Within r²SCAN on HSE06 geometries, Ga on In's site next to Ga on In's site in bixbyite In2O3 (Ia-3) (charge +1, spin 1/2, on the In site with 6 O at a mean 2.18 Å and the In site with 6 O at a mean 2.19 Å, about C1 symmetry, nucleus: In with 6 O at 2.13 to 2.27 Å, 4.78 Å from the atom with the most spin) is found to have a net spin on the atom (in its Voronoi cell) of 0.001 electrons.

Within r²SCAN on HSE06 geometries, beryllium incorporated on the carbon sublattice (BeC) in 4H-SiC (4H polytype, charge +3, spin 1/2, on the quasi-cubic site of C, about C1 symmetry, nucleus: Si with 3 C at 1.85 to 1.88 Å, with the most spin) is found to have a net spin on the atom (in its Voronoi cell) of 0.237 electrons.

Within r²SCAN on HSE06 geometries, Ca on Y's site next to Zr on Y's site in cubic Y2O3 (Ia-3) (charge +1, spin 1/2, on the Y site with 6 O at a mean 2.28 Å and the Y site with 6 O at a mean 2.28 Å, about C1 symmetry, nucleus: Y with 6 O at 2.17 to 2.54 Å, 2.54 Å from the atom with the most spin) is found to have a net spin on the atom (in its Voronoi cell) of -0.004 electrons.

Within DD-PBE0 on HSE06 geometries, Ta on Hf's site next to interstitial H in monoclinic HfO2 (P21/c) (charge -1, spin 1/2, about C1 symmetry, nucleus: Hf with 7 O at 2.06 to 2.23 Å, 3.95 Å from the atom with the most spin) is found to have a net spin on the atom (in its Voronoi cell) of 0.004 electrons.